Simulation summary

Mg2CdZnTe4 (space group Cm), -1% strain applied along the [001] axis by HLE17 → computed Eg (direct) 2.123 eV